Computed values

Within MACE-MPA-0 (machine-learned potential), TaNbAsP in Pmn21 (2 + 2 superlattice) is found to have a ΔHf of -0.75 eV/atom.

Within optB88-vdW, a sheet of SnS2 is found to have an electron affinity χ of 5.47 eV.

Within SevenNet-l3i5+D3(BJ) (machine-learned potential), Hf2SnSiO8 in Pc (2 + 2 superlattice) is found to have a VRH shear modulus G of 96.30 GPa, a Hill-averaged Young's modulus of 250.1 GPa, a νH of 0.299, a speed of sound (longitudinal, polycrystalline) of 6.567 km s⁻¹, a transverse sound velocity vt of the polycrystalline aggregate of 3.518 km s⁻¹ and a θD from the mean sound velocity of 522.3 K.

Cd2MgN2 in #139 was studied in PBEsol, where its ρ equals 6.139 g/cm3, its mean nearest-neighbour distance equals 2.123 Å, its lattice constant a equals 3.385 Å, its lattice parameter c equals 13.09 Å and its average distance from Mg to its 2 nearest neighbors equals 1.957 Å.

A freestanding sheet of indium monoselenide (InSe) (two layers, turned 180°, Se over Se) was studied in PBE+D3(BJ), where its electron affinity χ equals 4.53 eV.

A freestanding sheet of MoSeTe was studied in rev-vdW-DF2, where its lattice constant a equals 3.417 Å, its mean nearest-neighbour distance equals 2.605 Å and its thickness d from the bottommost to the topmost atom equals 3.483 Å.

Within LDA, a freestanding sheet of vanadium disulfide (VS2) (two layers, turned 180°, S over a hollow) is found to have a magnetization M of 0.04 μ_B/atom.

Zn2SeTe in P3m1 was studied in PBEsol, where its ΔHf equals -0.50 eV/atom.

NiAgCu2 in P4/mmm was studied in PBEsol, where its ρ equals 9.832 g/cm3, its mean nearest-neighbour distance equals 2.584 Å, its lattice constant a equals 3.717 Å, its lattice parameter c equals 3.590 Å and its average distance from Ni to its 14 nearest neighbors equals 2.740 Å.

HfTiCN in #156 (1 + 1 superlattice) was studied in LDA, where its atomic volume equals 10.6 Å3/atom.

Within PET-OMat-S (machine-learned potential), PbSnSSe in #123 is found to have an atomic volume of 27.6 Å3/atom.

HfSnCl8 in #2 (2 + 2 superlattice) was studied in r2SCAN+D3(BJ), where its effective mass of electrons equals 1.97 m0.